With r2SCAN+rVV10, we obtain for Tl5Mg3Br12 in P-62m, No. 189 a field gradient Vzz (Mg) of -0.25 ×10²¹ V/m², a field gradient's asymmetry (Mg) of 0.40, a quadrupole coupling size (Mg) of 1.20 MHz and a highest NQR line (Mg) of 0.350 MHz. Calculations on Ba2CuZn6Ga in R-3m, No. 166 with r2SCAN yield a field gradient Vzz (Ba) of -8.86 ×10²¹ V/m², a field gradient's asymmetry (Ba) of 0.00, a quadrupole coupling size (Ba) of 50.5 MHz, a highest NQR line (Ba) of 25.3 MHz, a field gradient Vzz (Cu) of 0.64 ×10²¹ V/m² and a field gradient's asymmetry (Cu) of 0.00. Calculations on Mg8RuPd2 in Immm, No. 71 with r2SCAN yield a field gradient Vzz (Ru) of -4.85 ×10²¹ V/m², a field gradient's asymmetry (Ru) of 0.19, a quadrupole coupling size (Ru) of 53.9 MHz, a highest NQR line (Ru) of 16.1 MHz, a field gradient Vzz (Pd) of 4.05 ×10²¹ V/m² and a field gradient's asymmetry (Pd) of 0.96. Calculations on BaYb2I6 in P-31m, No. 162 with r2SCAN+rVV10 yield a field gradient Vzz (I) of -12.6 ×10²¹ V/m², a field gradient's asymmetry (I) of 0.47, a quadrupole coupling size (I) of 210 MHz and a highest NQR line (I) of 60.6 MHz. With r2SCAN+rVV10, we obtain for Ca3LaSe4 in Cmmm, No. 65 a field gradient Vzz (La) of -0.67 ×10²¹ V/m², a field gradient's asymmetry (La) of 0.45, a quadrupole coupling size (La) of 3.36 MHz and a highest NQR line (La) of 0.705 MHz. With r2SCAN, we obtain for Ru3Rh in P63/mmc, No. 194 a field gradient Vzz (Ru) of 0.60 ×10²¹ V/m², a field gradient's asymmetry (Ru) of 0.51, a quadrupole coupling size (Ru) of 6.71 MHz, a highest NQR line (Ru) of 1.92 MHz, a field gradient Vzz (Rh) of -0.20 ×10²¹ V/m² and a field gradient's asymmetry (Rh) of 0.00. With r2SCAN, we obtain for NbNi4Al3 in R-3m, No. 166 a field gradient Vzz (Nb) of -4.45 ×10²¹ V/m², a field gradient's asymmetry (Nb) of 0.00, a quadrupole coupling size (Nb) of 34.4 MHz and a highest NQR line (Nb) of 5.74 MHz. Calculations on FeTaO4 in Cmmm with r2SCAN+U yield a field gradient Vzz (Fe) of 4.20 ×10²¹ V/m², a field gradient's asymmetry (Fe) of 0.81, a field gradient Vzz (Ta) of 22.9 ×10²¹ V/m², a field gradient's asymmetry (Ta) of 0.75, a quadrupole coupling size (Ta) of 1755 MHz and a highest NQR line (Ta) of 354 MHz. With r2SCAN+rVV10, we obtain for Rb3LaEr2Te6 in C2/m, No. 12 a field gradient Vzz (La) of 2.32 ×10²¹ V/m², a field gradient's asymmetry (La) of 0.12, a quadrupole coupling size (La) of 11.5 MHz and a highest NQR line (La) of 2.47 MHz. With r2SCAN+rVV10, we obtain for Ca3SbP in R3c a field gradient Vzz (Ca) of -5.21 ×10²¹ V/m², a field gradient's asymmetry (Ca) of 0.52, a quadrupole coupling size (Ca) of 5.14 MHz, a highest NQR line (Ca) of 1.07 MHz, a field gradient Vzz (Sb) of 4.85 ×10²¹ V/m² and a field gradient's asymmetry (Sb) of 0.00. With r2SCAN+rVV10, we obtain for C11H15CuN3O5 in P-1, No. 2 a field gradient Vzz (Cu) of -5.73 ×10²¹ V/m², a field gradient's asymmetry (Cu) of 0.66, a quadrupole coupling size (Cu) of 30.5 MHz and a highest NQR line (Cu) of 16.3 MHz. Calculations on Y4MgRuZn2 in R-3m, No. 166 with r2SCAN yield a field gradient Vzz (Mg) of -0.69 ×10²¹ V/m², a field gradient's asymmetry (Mg) of 0.00, a quadrupole coupling size (Mg) of 3.33 MHz, a highest NQR line (Mg) of 0.998 MHz, a field gradient Vzz (Ru) of 5.24 ×10²¹ V/m² and a field gradient's asymmetry (Ru) of 0.00. Calculations on La6Mg23S in Fm-3m, No. 225 with r2SCAN yield a field gradient Vzz (La) of 3.10 ×10²¹ V/m², a field gradient's asymmetry (La) of 0.00, a quadrupole coupling size (La) of 15.4 MHz, a highest NQR line (La) of 3.30 MHz and a field gradient Vzz (S) of 0.00 ×10²¹ V/m². With r2SCAN, we obtain for La3TaN4 in Pmn21, No. 31 a field gradient Vzz (Ta) of 25.4 ×10²¹ V/m², a field gradient's asymmetry (Ta) of 0.11, a quadrupole coupling size (Ta) of 1946 MHz and a highest NQR line (Ta) of 417 MHz. Calculations on BaTmFe4O7 in P21, No. 4 with r2SCAN+U yield a field gradient Vzz (Ba) of -7.55 ×10²¹ V/m², a field gradient's asymmetry (Ba) of 0.37, a quadrupole coupling size (Ba) of 43.1 MHz and a highest NQR line (Ba) of 22.0 MHz. Calculations on C13H10BF2N3 in Cc, No. 9 with r2SCAN+rVV10 yield a field gradient Vzz (B) of 0.41 ×10²¹ V/m², a field gradient's asymmetry (B) of 0.90, a quadrupole coupling size (B) of 0.398 MHz and a highest NQR line (B) of 0.224 MHz. Calculations on LaIrSb in I41md, No. 109 with r2SCAN+rVV10 yield a field gradient Vzz (La) of -7.55 ×10²¹ V/m², a field gradient's asymmetry (La) of 0.74, a quadrupole coupling size (La) of 37.6 MHz, a highest NQR line (La) of 7.59 MHz, a field gradient Vzz (Sb) of -2.24 ×10²¹ V/m² and a field gradient's asymmetry (Sb) of 0.92. Calculations on MnB2S4O16 in P21/c, No. 14 with r2SCAN+U yield a field gradient Vzz (Mn) of 3.78 ×10²¹ V/m², a field gradient's asymmetry (Mn) of 0.49, a quadrupole coupling size (Mn) of 30.2 MHz, a highest NQR line (Mn) of 8.68 MHz, a field gradient Vzz (B) of 0.37 ×10²¹ V/m² and a field gradient's asymmetry (B) of 0.44. With r2SCAN, we obtain for BaCrN2 in Cmce a field gradient Vzz (Ba) of -13.2 ×10²¹ V/m², a field gradient's asymmetry (Ba) of 0.68, a quadrupole coupling size (Ba) of 75.2 MHz, a highest NQR line (Ba) of 40.4 MHz, a field gradient Vzz (Cr) of 3.22 ×10²¹ V/m² and a field gradient's asymmetry (Cr) of 0.33. Calculations on BaCaPd2 in R-3m, No. 166 with r2SCAN yield a field gradient Vzz (Ba) of -4.84 ×10²¹ V/m², a field gradient's asymmetry (Ba) of 0.00, a quadrupole coupling size (Ba) of 27.6 MHz, a highest NQR line (Ba) of 13.8 MHz, a field gradient Vzz (Ca) of 4.79 ×10²¹ V/m² and a field gradient's asymmetry (Ca) of 0.00. With r2SCAN, we obtain for ScFeRh2Sb2 in Pmn21 a field gradient Vzz (Sc) of 0.90 ×10²¹ V/m², a field gradient's asymmetry (Sc) of 0.07, a quadrupole coupling size (Sc) of 4.81 MHz, a highest NQR line (Sc) of 1.03 MHz, a field gradient Vzz (Fe) of -0.95 ×10²¹ V/m² and a field gradient's asymmetry (Fe) of 0.16. Calculations on GeSi2As3 in C2/m, No. 12 with r2SCAN+rVV10 yield a field gradient Vzz (Ge) of -3.34 ×10²¹ V/m², a field gradient's asymmetry (Ge) of 0.45, a quadrupole coupling size (Ge) of 15.8 MHz and a highest NQR line (Ge) of 2.59 MHz. Calculations on CsZnAmTe3 in Cmcm, No. 63 with r2SCAN+rVV10 yield a field gradient Vzz (Cs) of 3.01 ×10²¹ V/m², a field gradient's asymmetry (Cs) of 0.61, a quadrupole coupling size (Cs) of 0.249 MHz, a highest NQR line (Cs) of 0.051 MHz, a field gradient Vzz (Zn) of -2.67 ×10²¹ V/m² and a field gradient's asymmetry (Zn) of 0.33. With r2SCAN+U, we obtain for LiFeP3O9 in P212121 a field gradient Vzz (Li) of 0.111 ×10²¹ V/m², a field gradient's asymmetry (Li) of 0.90, a quadrupole coupling size (Li) of 0.107 MHz, a highest NQR line (Li) of 0.060 MHz, a field gradient Vzz (Fe) of 18.0 ×10²¹ V/m² and a field gradient's asymmetry (Fe) of 0.06.